Computed values

At the LDA level, SnSiO4 in F-43m shows an E_form of -2.0 eV/atom.
According to r²SCAN, TiNbCo2Pt2Al2 in Pmmm (1 + 1 superlattice) has an E_form of -0.5 eV/atom.
According to GGA-PBE, Ti2TaNbMo4 in P2/m (1 + 1 superlattice) has an E_form of -0.1 eV/atom.
According to PET-OMAD-S (machine-learned potential), PtPdSiGe in Pmc21 (1 + 1 superlattice) has a volume per atom of 15 Å3/atom.
At the rev-vdW-DF2 level, a sheet of BiSbSe3 (two layers, parallel, Se over a deeper Se) (remark: doubtful) shows a CBM depth below vacuum of 5.2 eV.
According to GGA-PBEsol, KLaBi in Imm2 has an E_form of -0.4 eV/atom.
At the PET-MAD-S 1.6 (machine-learned potential) level, LaYO3 in P3m1 (3 + 3 superlattice) shows a volume per atom of 15 Å3/atom.
At the PBE+D3(BJ) level, a sheet of InS shows a CBM depth below vacuum of 4.5 eV.